First-principles data

## gas-phase reaction Se(NEt2)2 → SeH(NEt2) + EtN=CHMe
transition-state theory on r2SCAN-D4//PBE0-D3(BJ) results
remark: not checked against measurements
lg(k∞/s⁻¹) at T = 200 °C: -4.4
lg(k∞/s⁻¹) at T = 300 °C: -1.2
lg(k∞/s⁻¹) at T = 400 °C: 1.0